| formula | symmetry | functional | result |
|---|---|---|---|
| As$_{2}$Fr$_{4}$Zn | R-3m, rhombohedral | r2SCAN+rVV10 | m$_{e}$* in the ab plane 0.22 m₀; c-axis electron effective mass 0.23 m₀ |
| KNa$_{2}$O$_{3}$PS | Cm, monoclinic | r2SCAN | m$_{e}$* (18° from a*) 0.39 m₀; electron effective mass along the b axis 0.45 m₀; effective mass of electrons at an angle of 18° to the crystallographic c axis 0.49 m₀ |